Computed values

When a C6H8 (1,3-cyclohexadiene) adlayer on Ru(0001) (1.59 nm² cell, chd: 1,3-cyclohexadiene) is calculated with r²SCAN+rVV10//rev-vdW-DF2 (remark: not checked against measurements; lies above a mixture of thinner and denser layers in rev-vdW-DF2), the average adsorption energy per adsorbate at a coverage of 3.1 nm⁻² (negative if bound) is -1.93 eV.